First-principles data

Q: What does LAK on r2SCAN geometries give for an O atom (bonded to 1 Ga and 2 Zn; 3.78 Å from the defect) at an O vacancy holding one H (charge -1; as H on metal; the missing O was bonded to 2 In and 1 Ga; nearest metals In at 1.9 Å, In at 2.1 Å, Ga at 2.4 Å, Ga at 3.3 Å and Ga at 3.4 Å) in amorphous In-Ga-Zn oxide (In:Ga:Zn = 3:2:1) (remark: such values missed their lab check; a learned potential made the glass; it may ionize in a larger cell; metals trap two of the electrons, and in HSE06 such forms are almost never as stable as charge +1)?
A: The ¹⁷O QCC (C_Q) is 4.69 MHz.

Task: estimate the LAK with a full core hole on r2SCAN geometries result for an O atom (neighbours Zn at 1.92 Å (which has 4 O), Zn at 2.00 Å (4 O), In at 2.05 Å (6 O)) in amorphous In-Ga-Zn oxide (In:Ga:Zn = 2:1:2) (defect-free, quenched sample 7, 1 eV broadening, energy scale calibrated to ZnO's measured peak) (remark: such values missed their lab check; a learned potential made the glass).
Answer: O K-edge absorption onset at a cross section of 0.25 Mb 530.90 eV, centre of gravity of the oxygen K-edge X-ray absorption spectrum over 528–548 eV 538.60 eV, O K-edge XAS peak position (1st of 4 peaks) 532.8 eV, O K-edge XAS peak position (peak 2 of 4) 535.0 eV, energy of the 3rd of 4 peaks in the O K-edge XAS spectrum 539.6 eV and energy position of peak 4 of 4 in the O K-edge X-ray absorption near-edge structure 544.1 eV

Q: What does rev-vdW-DF2//r2SCAN+rVV10 give for the reaction SiH3* → SiH2* + H* (further dissociation; following SiH3(NiPr2) → SiH3* + NiPr2*; the grafted Si is bonded to one O of the surface) on clean alpha-Al2O3 (0001) (1.37 nm² simulation cell) (remark: not checked against measurements)?
A: The activation barrier is 0.26 eV and the reverse reaction barrier is 0.74 eV.

Q: What does PBEsol on r2SCAN geometries give for substitutional Ru on the Ta site in amorphous Ru50Ta50 (sample mean, one value per site) (remark: not checked against measurements; a learned potential made the glass; only 1 site gave a value; sites were chosen for an easy hop of the host's atom)?
A: The jump barrier into an adjacent tantalum vacancy is 1.32 eV.

Task: estimate the PW6B95-D3(BJ)//ωB97X-D3(BJ) result for the gas-phase silylation W((CH3)3CN)2(N(CH3)2)2 + Si2H6 → W((CH3)3CN)2(N(CH3)2)(SiH3) + SiH3N(CH3)2 (remark: not checked against measurements).
Answer: singlet TS enthalpy relative to isolated reactants (T = 298 K) 58.2 kJ/mol

Q: What does transition-state theory on r2SCAN+rVV10 give for the ligand transfer Cl* + SiI(CH3)3 → I* + SiCl(CH3)3, which hands I to a top Hf atom (originally bonded to 4 O and 3 Cl) on surface-chlorinated monoclinic HfO2(-111) (Cl coverage: 9.2 atoms/nm²) (in-plane supercell area: 1.31 nm2) (remark: this method missed its lab check on barriers; a lower path may exist; includes the strain of a crowded layer)?
A: The log10 of the rate of passing over the activation barrier in s⁻¹ per available site, gas reactant at 1 Torr, 150 °C is -20.9, the log10 of the rate of passing over the activation barrier in s⁻¹ per available site, gas reactant at 1 Torr, 250 °C is -16.9, the log10 of the rate of passing over the activation barrier in s⁻¹ per available site, gas reactant at 1 Torr, 350 °C is -14.1, the log10 k (k in s⁻¹) at 150 °C, starting from the adsorbed state is -13.0, the log10 k (k in s⁻¹) at 250 °C, starting from the adsorbed state is -8.2 and the log10 k (k in s⁻¹) at 350 °C, starting from the adsorbed state is -5.0.

Task: estimate the r2SCAN with a full core hole result for an O atom (neighbours Ga at 1.85 Å (which has 4 O), Ga at 1.92 Å (4 O), Ga at 1.94 Å (5 O)) in amorphous In-Ga-O with In:Ga = 1:2 (melt-quench model no. 6, without defects, 1 eV smearing, energy calibration from the experimental ZnO peak position) (remark: not checked against measurements; a learned potential made the glass).
Answer: O K-edge XANES peak height (absolute cross section, peak 1 of 4) 1.08 Mb, O K-edge absorption cross section at the 2nd of 4 peaks 1.16 Mb, maximum cross-section of the 3rd of 4 peaks in the O K-edge absorption spectrum 0.61 Mb and peak absorption cross section σ_peak at the oxygen K edge (4th peak out of 4) 0.43 Mb

Q: What does GGA-PBEsol give for the band of the rock of CH3 bonded to N (mixed with the bend of NH bonded to Hf and N; the lower in wavenumber of 2 such; one mode per cell) at the reacting site after the step O-HfCl3* + Me2NNH2 → O-HfCl2(NHNMe2)* + HCl (earlier: HfCl4 binds at O-H and loses Cl as HCl) on alpha-cristobalite SiO2 (101) surface carrying 4.9 × 10¹⁴ single silanols/cm² (slab model with a cell area of 1.6 nm²) (remark: not checked against measurements; the product may have lower forms; rough, from few k-points)?
A: The IR band intensity per simulation cell (sum over both field directions parallel to the surface) is 2.8 km/mol.

Q: What does LC-ωPBE-D3(BJ)/SMD//B3LYP-D4 give for the aqueous cleavage of the Si-Si bond of Si(SiH3)(OH)2-SiH3 (a cluster model of silicon) by OH⁻ (2 further explicit waters, etchant at 1 mol/L, associative path) (remark: this method missed its lab check)?
A: The free energy of the product complex with respect to the isolated reactants at 25 °C is -121.7 kJ/mol.

Task: estimate the HSE06-D3(BJ)//r2SCAN+rVV10 result for the reaction SiHCl* → SiH* + Cl* (decomposition of an adsorbed fragment; the group's Cl moves to a surface Ge atom that is three or more bonds from its site) bridging neighbouring atoms of two dimers in one row (Ge and Ge) on otherwise unpassivated Si(001)-(2×1) with Ge in the topmost layer (2.36 nm² simulation cell) (remark: not checked against measurements; the reference surface relaxed to a lower form).
Answer: energy of the products relative to the reactants 0.31 eV

Q: What does binary-encounter-Bethe (BEB) theory on G0W0 levels//ωB97X-D3(BJ) give for gaseous InMe2(NH3) (name: amminedimethylindium) (remark: not checked against measurements)?
A: The total electron ionization cross section at 8 eV is 0.507 Å², the total electron ionization cross section at 10 eV is 1.24 Å², the total electron ionization cross section at 12 eV is 2.12 Å², the total electron ionization cross section at 15 eV is 3.96 Å², the total electron ionization cross section at 20 eV is 7.11 Å² and the total electron ionization cross section at 30 eV is 11.6 Å².

Q: What does PBE0-D3(BJ)/SMD//B3LYP-D4 with 12 explicit outer waters give for the aqueous equilibrium [Ba(H2O)9]²⁺ + HO2⁻ ⇌ [Ba(HO2)(H2O)8]⁺ + H2O (ligand, in any protonation state: peroxide) (remark: the same calculation in ωB97M-V/SMD missed its lab check; the method's mean absolute error on like measurements is 3.3 log units)?
A: The log₁₀ K_bind (25 °C) is 1.0.

Task: estimate the optB88-vdW on rev-vdW-DF2 geometries result for an ordered monolayer of the phosphonic acid C11H25O3P (R-PO(OH)2 → RPO3H* + ½ H2, R = undecyl) on unmodified nickel (111) (3.85 molecules/nm², 1 per cell) (remark: this kind of calculation missed its lab check; such changes were mostly too negative; noisy by about 0.05 eV).
Answer: ΔΦ -1.00 eV

Task: estimate the B3LYP-D4/C-PCM result for the first transition state in the aqueous oxidation of the Ge-Si bond of Ge(SiH3)2(OH)-SiH3 (a cluster model of SiGe) by H2O2 with F⁻ (3 further explicit waters, etchant at 1 mol/L, its parts already together, multistep oxidation; at this point: Si-F forms).
Answer: Ge-Si bond distance (bond to the leaving group) 2.429 Å and modulus of the imaginary frequency ωi 74 cm-1

Task: estimate the PBEsol on r2SCAN geometries result for vacancy-mediated Y diffusion in Ta (Im-3m) (on the Ta sublattice, in a pair with one Ta vacancy) (remark: not checked against measurements).
Answer: migration barrier in all three dimensions 1.07 eV and peak energy of the highest impurity–vacancy exchange step, measured from the most strongly bound impurity–vacancy pair 0.19 eV

Task: estimate the RPBE//rev-vdW-DF2 result for CHCCH* → CHC* + CH* over NiSi(111) terminated by Ni and Si, O precoverage 13.0 nm⁻² (periodic surface cell of 1.16 square nanometres) (remark: the layer has a lower arrangement that the search missed; the barrier may be too high, as the path starts above the reactants' lowest state; the surface itself rearranges; counts from the reactant's rearranged layer; the top may be too high, as its layer is in a higher form than the reactant's; may include a further rebuilding of the surface).
Answer: TS energy shift, covered minus clean surface, gas-referenced 0.69 eV